Calculated properties

At the DFT-r2SCAN level, Pd2RuF8 [C2/m, monoclinic] shows an elastic constant (C46) of 0.7 GPa.
According to DFT-r2SCAN, LaMgAgZn [F-43m, no. 216] has a formation energy of -0.30 eV/atom.
According to DFT-r2SCAN, CaFe$_{6}$Ge$_{6}$ [Immm, no. 71] has a states at the Fermi level of 0.23 per eV per atom.
At the r2SCAN+rVV10 level, Cs$_{2}$SnI$_{5}$Cl [I4mm, no. 107] shows a mean Bader basin volume (Cs) of 40.2 Å³, a mean Bader basin volume (Sn) of 16.8 Å³, a mean Bader basin volume (I) of 48.5 Å³ and a mean Bader basin volume (Cl) of 36.9 Å³.
At the DFT-r2SCAN level, Rb$_{2}$(AsF$_{6}$)F$_{2}$ [C2/m, no. 12] shows an energy above hull of 44 meV/atom, a cohesive energy of 3.48 eV/atom and a density of 3.12 g/cm³.
At the DFT-r2SCAN level, Mg$_{2}$Pd$_{9}$Sn [P4/mmm, no. 123] shows a plasma frequency of 4.00 eV, a rms Fermi velocity of 3.26 ×10⁵ m/s, a resistivity times mean free path of 12.3 ×10⁻¹⁶ Ω m², a lowest plasma frequency of 3.52 eV, a highest plasma frequency of 4.21 eV and a resistivity times mean free path along best axis of 11.9 ×10⁻¹⁶ Ω m².
According to DFT-r2SCAN, Fe$_{2}$CoZnN [P4/mmm, no. 123] has a unscreened plasma energy of free electrons of 3.67 eV, a least unscreened plasma energy over polarisations of 3.25 eV, a lowest plasmon of 14.58 eV, a sunlight absorbed by an opaque piece of 49 %, a daylight through a 10 nm film of 28 % and a width of hyperbolic range of 0.00 eV.
According to DFT-r2SCAN, Pd$_{2}$ZnAl$_{4}$ [P4/mmm, no. 123] has a mean interband ε2 from 800 to 2500 nm of 21.
At the DFT-r2SCAN level, TlIrF$_{6}$ [R-3, no. 148] shows a mean Bader basin volume (Tl) of 27.7 Å³, a mean Bader basin volume (Ir) of 10.8 Å³ and a mean Bader basin volume (F) of 14.3 Å³.
According to DFT-r2SCAN, La$_{2}$B$_{3}$Cl [P-6m2, no. 187] has a permittivity at 633 nm (ε1) of 4.2 and a permittivity at 633 nm (ε2) of 14.
At the r2SCAN+rVV10 level, KLiMgCl$_{4}$ [P2$_{1}$/m, no. 11] shows a mean electron effective mass of 0.45 m_e.
At the r2SCAN+U level, MgZn$_{2}$Ti$_{3}$O$_{8}$ [C2/m, no. 12] shows a shear modulus of 73.2 GPa, a Young's modulus of 192 GPa, a Poisson ratio of 0.31, a density of 4.66 g/cm³, a hydrostatic bulk modulus of 172 GPa and a universal anisotropy index of 0.31.
According to DFT-HSE06, CuPtPS$_{2}$ [Cmc2$_{1}$, no. 36] has a calculated least direct gap of 1.26 eV, a calculated band gap with spin-orbit coupling of 0.71 eV and a calculated least direct gap with spin-orbit coupling of 1.30 eV.
At the r2SCAN+U level, Zn$_{3}$Co$_{2}$Fe$_{12}$O$_{24}$ [Imm2, no. 44] shows a magnetisation of 0.83 T.
According to r2SCAN+rVV10 shifted to the HSE06 gap, C12H14N2O3S [P-1] has an onset of direct absorption at 1 per μm of 4.20 eV, a calculated onset above band gap of 0.00 eV, an onset of direct absorption at 10 per μm of 4.45 eV, a direct absorption at 589 nm of 0.00 per μm and an efficiency of an ideal solar cell 0.5 μm thick by direct absorption of 0.0 %.
According to DFT-r2SCAN, TiRuRhGa [F-43m] has a volume of 13.9 Å³/atom.